| formula | space group | theory | remark | result |
|---|---|---|---|---|
| Ga2BeSiN4(110) surface | Pc | r2SCAN | may be polar | surface energy 2.0 J/m² |
| Ga4Pd5Ca2 | Fmmm | r2SCAN | - | net moment 0.0 μB per atom |
| Ta12Lu4O35Se | Cm | r2SCAN | - | energy of formation -3.2 eV per atom |
| Al2Ga2MnRe3Si4 | P4mm | HSE06 | - | calculated least direct gap 1.51 eV; calculated band gap with spin-orbit coupling 0.94 eV |
| PdMg6 | Cmcm | r2SCAN | - | volume 21 Å³ per atom |
| TiBi2O5 | Cm | r2SCAN | - | net moment 0.0 μB per atom |
| RhSrGe3(112) surface | I4mm | r2SCAN | - | surface energy 0.9 J/m² |
| Pt7YO15F | R3 | B3LYP | - | energy of formation -0.8 eV per atom |